Computed values

Compound  Space group  System  Method  Work function φ [eV]
barium platinum silicide BaPtSi3  #107  (100) facet, 8.8 Å thick layer  RPBE  3.54
CoNiCu2  Pmmm  (110) surface, 6.1 Å film  PBEsol  5.05